compound & symmetry & system & theory & remark & result \\
\hline
Co5Cr & C2/m & - & DFT-r2SCAN & - & net magnetization 1.41 Bohr magnetons per atom \\
Ba2HoNbO6 & Fm-3m & - & DFT-r2SCAN & - & calculated band gap 2.57 eV \\
CdHgZnSe3 & Cm & (010) surface, 4.2 Å film & SCAN+rVV10 & - & calculated Eg (direct) 1.953 eV \\
AgPd8Zn2 & C2/m & - & DFT-HSE06 & doubtful: it includes the strain energy of another functional's geometry & formation energy per atom -0.36 eV atom⁻¹ \\
Ag2BaS2Se2Sn & C2 & (100) surface plane, 4.1 Å film & vdW-DF-C09 & - & EA 3.74 eV \\
In4Te2SeS & R3m & As substituting for Te (site 1 of 2), 1 in 8 & optPBE-vdW & - & ΔE_sub 1.03 eV \\
FeSi & Pm-3m & (110) surface, 13.5 Å film & DFT-PBEsol & - & work function 5.03 eV \\
Au4Pd3Y & Immm & (100) surface plane, 7.9 Å film & DFT-r2SCAN & - & electronic density of states near the Fermi level (within about 0.2 eV) 0.361 states/eV per atom \\
cotunnite-type manganous fluoride & Pnma & (001) surface plane, 6.9 Å film & r²SCAN+rVV10 & not the ground state; doubtful: the cells may differ in a second way, such as a distortion that only some of them made, so their differences needn't come from the stated change & γ_surf 0.48 J m⁻² \\
FeOPdTe & P4/nmm & (100) surface plane, 5.8 Å film & DFT-HSE06 & - & electronic density of states near the Fermi level (within about 0.2 eV) 0.128 states/eV per atom; spin polarization near the Fermi level 48.70 %; largest on-site spin moment 3.808 μB \\
InPd3 & Pm-3m & (311) surface plane, 4.8 Å film & DFT-r2SCAN & - & electronic density of states near the Fermi level (within about 0.2 eV) 0.566 states/eV per atom \\
CdErNi4 & F-43m & palladium on the nickel site (Pd_Ni), 1 in 16 & DFT-PBEsol & - & length of lattice vector a 6.947 Å; average distance from the dopant site to its 6 nearest neighbors 2.524 Å; ΔV/V (per-atom volumes) 1.853 % \\
Mo2PtTi3 & P4/mmm & (110) surface plane, 4.4 Å film & r²SCAN+SOC & - & electronic density of states near the Fermi level (within about 0.2 eV) 1.439 states/eV per atom \\
Ba2HfOS3 & Immm & (010) surface plane, 7.5 Å film & DFT-HSE06 & - & mean distance to the closest neighbouring atom 2.583 Å; height difference between the highest and lowest nuclei in the film 5.237 Å; shortest nearest-neighbor distance 2.065 Å \\
AuFe2Pd8 & C2/m & (110) surface plane, 11.2 Å film & HSE12 & - & net magnetization 0.85 Bohr magnetons per atom \\
AgP2S6V & P2/c & nanosheet, 2 layers & rVV10 & not the ground state & work function 5.66 eV \\